DFT results

YFe4Sn6 (I-42m) was studied in MACE-MPA-0 (machine-learned potential), where its lowest optical phonon at the zone centre (negative if imaginary) equals 44.03 cm⁻¹.
a HgZn4STe4(11-20) slab (R3m, #160) (6.4 Å film) was studied in r2SCAN+rVV10, where its surface energy equals 0.35 J/m2.